r²SCAN gives calcium ruthenium selenide (CaRu₂Se₅) [P2₁/m, #11] a net magnetic moment of 0.0 μB/atom.
r²SCAN predicts that yttrium gold fluoride (YAuF₆) [I4/m, #87] has a volume of 14 Å³/atom.